DFT results

| Compound | Symmetry | System | Theory | Theoretical band gap [eV] | measured |
|---|---|---|---|---|---|
| Ta3Ge4Si2 | C222 | - | DFT (LDA) | 0.00 | - |
| Co3Ge2 | P-6m2 | (11-20) surface, 7.7 Å film | DFT (PBEsol) | 0.00 | - |
| Al6In(100) surface | C2/m, #12 | 4.7-Å-thick slab | PBE+D2 | 0.00 | - |
| monoclinic Ga2O3 | - | - | DFT (PBEsol) | 2.21 | band gap = 4.9 eV (direct) |